Compound	Space group	System	Method	Remark	Result
tetragonal ZnIn₂SnAs₄	I4̄2m, no. 121	electron carriers	HSE06+SOC	-	Seebeck coefficient (1e+18 cm⁻³ doping, 600 K) -192 μV/K; Seebeck coefficient (1e+19 cm⁻³ doping, 600 K) -73 μV/K
Sr3MgSb2O9	P-3m1	holes	HSE06+SOC	-	Seebeck coefficient (1e+18 cm⁻³ doping, 600 K) 788 μV/K; Seebeck coefficient (1e+19 cm⁻³ doping, 600 K) 590 μV/K; Seebeck coefficient (1e+20 cm⁻³ doping, 600 K) 392 μV/K; Seebeck coefficient (1e+21 cm⁻³ doping, 600 K) 199 μV/K
chi-WCo₃	-	-	DFT (r2SCAN)	without LO-TO splitting	highest Γ-point phonon frequency 300 cm-1
trigonal InGeS₃	P3̄1m, no. 162	hole carriers	r2SCAN+SOC	-	Seebeck coefficient (1e+18 cm⁻³ doping, 300 K) 645 μV/K; Seebeck coefficient (1e+19 cm⁻³ doping, 300 K) 447 μV/K; Seebeck coefficient (1e+20 cm⁻³ doping, 300 K) 249 μV/K; Seebeck coefficient (1e+21 cm⁻³ doping, 300 K) 71 μV/K
CaV2O4	P21/c	-	r2SCAN+U	-	constant-volume specific heat capacity at 298 K 0.645 J/(g K)
orthorhombic CaNbO₃	-	-	DFT (r2SCAN)	-	ρ(300 K) 23.0 uOhm cm
tetragonal ordered Mg₀.₂₅Cd₀.₂₅Zn₀.₅S	I4̄2m, no. 121	hole carriers	HSE06+SOC	-	Seebeck coefficient (1e+18 cm⁻³ doping, 600 K) 708 μV/K; Seebeck coefficient (1e+19 cm⁻³ doping, 600 K) 510 μV/K; Seebeck coefficient (1e+20 cm⁻³ doping, 600 K) 316 μV/K; Seebeck coefficient (1e+21 cm⁻³ doping, 600 K) 144 μV/K
monoclinic Cu₂HfTe₂Se	C2/m, no. 12	-	DFT (r2SCAN)	without LO-TO splitting	highest Γ-point phonon frequency 219 cm-1